Computed values

Q: What does PBEsol give for In3S4 in No. 65?
A: The density of states within about 0.4 eV of the Fermi level is 0.136 states/eV per atom.

Q: What does PBEsol give for Pb3Se4Zn in No. 221 (remark: doubtful)?
A: The density of states within about 0.4 eV of the Fermi level is 0.215 states/eV per atom.